Simulation summary

HSE06 predicts that Ge substituting for Al in AlInS₂ (space group No. 46) (site fraction 1/8) (remark: doubtful) has a computed largest energy gap near the Fermi level of 0.572 eV.
MS1 gives O₂Te (space group No. 46) a ΔH_f of -1.1 eV per atom. Measurements on O2Te (P41212) find a formation enthalpy of -321 kJ/mol (298 K).
r2SCAN+rVV10 predicts that a (112̄0)-oriented AgCu₃Ni surface (space group No. 160) (film thickness 3.9 Å) has a WF of 4.4 eV.
r2SCAN-L predicts that Br substituting for F (next to 1 Ga) in Ag₂F₇GaMg (space group No. 74) (site fraction 1/28) (remark: doubtful: it includes the strain energy of another functional's geometry) has a ΔE_sub of 2.2 eV.
r2SCAN gives Sn substituting for Ga (next to 3 As and 1 P) in Ga3Al2P2As3 (space group C2) (1 in 9) a ΔE_sub of 2.0 eV.
r2SCAN+rVV10 gives a 2D sheet of SeTe₃W₂ (space group No. 8) (4L) a cleavage energy E_cl of 0.4 J/m2.
PBEsol predicts that a (100)-oriented HfPV₂ surface (space group No. 63) (film thickness 5.0 Å) has a WF of 3.6 eV.
HSE06 gives the (100) surface of HgS (space group Pmmn) (4.2 Å film) a γ_surf of 0.1 J/m2.